Simulation summary

* zirconium molybdenum nitride ZrMoN₂ [P4/mmm, No. 123]: MACE-MPA-0 (machine-learned potential) formation energy per atom -0.97 eV per atom
* ordered Zn₀.₅Hg₀.₅Se₀.₇₅Te₀.₂₅ [Pm, No. 6]: PBE (remark: doubtful: it includes the strain energy of another functional's geometry) formation energy per atom -0.37 eV per atom
* ZrTiH4 [C2/m]: revPBE (remark: doubtful: it includes the strain energy of another functional's geometry) formation energy per atom -0.43 eV per atom
* L12 LaPd₃ [Pm3̄m, No. 221]: AM05 (remark: doubtful: it includes the strain energy of another functional's geometry) formation energy per atom -0.74 eV per atom
* barium manganese zinc fluoride Ba₂MnZn₂F₁₀ [C2/m, No. 12]: PBE+U formation energy per atom -3.32 eV per atom
* scandium copper indium oxide ScCu₂InO₄ [P3̄m1, No. 164]: PBEsol formation energy per atom -1.81 eV per atom
* Co4GeSi3 [Pm]: PET-OMat-S (machine-learned potential) formation energy per atom -0.42 eV per atom
* ordered Ta₀.₅Nb₀.₅Co₂ [R3̄m, No. 166]: r²SCAN (remark: doubtful: it includes the strain energy of another functional's geometry) formation energy per atom -0.07 eV per atom
* zirconium tin selenide ZrSnSe₄ [Imma, No. 74]: PBE formation energy per atom -0.78 eV per atom
* Y₄S₅O [Cm, No. 8]: MACE-MPA-0+D3(BJ) (machine-learned potential) formation energy per atom -2.42 eV per atom
* tungsten chromium boride W₃CrB₈ [P3m1, No. 156]: LDA (remark: doubtful: it includes the strain energy of another functional's geometry) formation energy per atom -0.38 eV per atom
* intermetallic NiFe [Pm3̄m, No. 221]: SevenNet-l3i5 (machine-learned potential) formation energy per atom -0.05 eV per atom
* yttrium scandium aluminum oxide Y₂ScAlO₆ [P4/mmm, No. 123]: PBE formation energy per atom -3.11 eV per atom
* intermetallic Pt₂LaZn [P4/mmm, No. 123]: PET-OMAD-S (machine-learned potential) formation energy per atom -0.73 eV per atom
* Fe2Co3Pt [Cmmm]: SevenNet-0 (machine-learned potential) formation energy per atom 0.01 eV per atom
* ordered Si₀.₂₅Ge₀.₇₅ [P3m1, No. 156]: PBE (remark: doubtful: it includes the strain energy of another functional's geometry) formation energy per atom 0.05 eV per atom
* intermetallic Au₃Ga₃Bi₂ [Pmm2, No. 25]: PBE formation energy per atom -0.03 eV per atom
* ordered CoSi₀.₂₅Ge₀.₇₅ [R3, No. 146]: PBE (remark: doubtful: it includes the strain energy of another functional's geometry) formation energy per atom -0.15 eV per atom
* intermetallic Ir₆AgNi [P6̄m2, No. 187]: LDA (remark: doubtful: it includes the strain energy of another functional's geometry) formation energy per atom 0.37 eV per atom
* niobium vanadium tungsten carbide Nb₃VWC₅ [R3m, No. 160]: PET-OMat-S (machine-learned potential) formation energy per atom -0.34 eV per atom
* CuCr2S4 [Fd-3m], started as I41/amd: LDA (remark: doubtful: it includes the strain energy of another functional's geometry) formation energy per atom -0.64 eV per atom
* HfRuTiN3 [P3m1]: PBE formation energy per atom -0.96 eV per atom
* ordered Sn₁.₅Ge₀.₅C [P3m1, No. 156]: PET-OMAD-S (machine-learned potential) formation energy per atom 0.70 eV per atom
* zinc monoxide: PBE formation energy per atom -1.44 eV per atom [measured: formation enthalpy = -348.28 kJ/mol, or -1.8048 eV/atom (zincite, 298 K)]